Simulation summary

CuTa$_2$W, thin (110)-oriented layer, about 9 Å thick, with Pt for the outermost Cu
functional: DFT (PBEsol)
WF: 4.91 eV